reorganized amorphous Si3N4 network with fluorine and NH present, recoil ejection of Si from the surface, 1.16 nm² slab at 0 K, Si launched at 18.44 eV along the outward normal from 1.73 Å below the top atom, 4 bonds to substrate N, single run | r2SCAN molecular dynamics (remark: a learned potential made the glass) | kinetic energy of the Si along the normal (at 4.94 fs): 14.72 eV | kinetic energy of the Si along the normal (at 10.74 fs): 10.08 eV | kinetic energy of the Si along the normal (at 17.17 fs): 8.90 eV | kinetic energy of the Si along the normal (at 22.92 fs): 7.65 eV | kinetic energy of the Si along the normal (at 30.52 fs): 5.59 eV | kinetic energy of the Si along the normal (at 39.32 fs): 3.52 eV